At the PBEsol level, FeRh2In (P4/mmm) (at 6 GPa) (remark: without LO-TO splitting) shows a highest optical phonon frequency at Γ of 238 1/cm.

At the PBEsol+D3(BJ) level, Pb2CGe (No. 160) (remark: doubtful: it includes the strain energy of another functional's geometry) shows a heat of formation of 1.06 eV per atom.

At the PET-OMAD-S (machine-learned potential) level, ordered CdS0.4Se0.6 (No. 166) shows a mean atomic volume of 21.3 Å³/atom.

At the PET-MAD-S 1.6 (machine-learned potential) level, K6Ag2IBr3 (C2) shows a mean atomic volume of 39.1 Å³/atom.